Calculated properties

Ge4SeS3 in P-1, Pd on Ge's site, an ordered alloy, on the 2i site with 2 S + 1 Se neighbours at a mean 2.48 Å by r2SCAN+rVV10 with HSE06 band edges (remark: a charge may not be stable; such peaks were too low in GaN) => free-to-bound emission peak (radiative hole capture, initial q = -2) 0.57 eV
Aurivillius-phase SrBi2Ta2O9 in Cmc21, substitutional Ir impurity at the Sr site (IrSr) by r2SCAN with HSE06 band edges (remark: such peaks were too low in GaN) => emission peak energy for radiative electron capture in charge state +2 1.01 eV
rhombohedral perovskite LaAlO3, substitutional Nb impurity at the Al site (NbAl) by r2SCAN with HSE06 band edges (remark: such peaks were too low in GaN) => free-to-bound emission peak (radiative hole capture, initial q = +1) 3.07 eV
rhombohedral BaTiO3 in R3m, W on Ti's site by r2SCAN with HSE06 band edges + a polaron self-interaction correction (remark: such peaks were too low in GaN) => free-to-bound emission peak (radiative hole capture, initial q = +1) 2.46 eV